Simulation summary

Calculations on a neutral Na-on-Sr antisite in NaSr2Ta3O9 in P-3m1 (30-atom cell, from the pure elements) with SevenNet-0 (machine-learned potential) yield an energy of formation of 1.08 eV. With LDA, we obtain for substitutional vanadium on the In site (site 2 of 2) in super-Cmcm InSb (substituted fraction x = 1/12) (remark: doubtful: it includes the strain energy of another functional's geometry) a substitution energy of 1.44 eV. With HSE12s, we obtain for the (110) surface of ScAgZn2 in Fm-3m (18.0 Å film) an electronic density of states near the Fermi level (within about 0.2 eV) of 0.302 states/eV per atom. With HSE06, we obtain for monoclinic Cu4MnTeSe3 in Cm a maximum atom-resolved spin moment of 4.157 μB.